DFT results

Within r2SCAN, VPd6Sb [Fm-3m, no. 225] is found to have a volumetric mass density of 10.88 g/cm^3, an energy above the convex hull of competing phases of 36 meV atom⁻¹, a cohesive energy of 4.29 eV per atom and an electronic DOS g(EF) of 0.25 per eV per atom.
Within r2SCAN, CaSc2O4 [Pnma] is found to have an incompressibility of 158 GPa.